C dangling bond (backed by three Si) with added H near the interface of nitrided SiO2 on 4H-SiC(11-20), 0.8 Å on the 4H-SiC side of interface 1 / HISS (remark: one site in one model; shallow levels aren't counted; a lower structure may be missing) / stable charge state q for all Fermi levels in the 4H-SiC gap: 0.00 e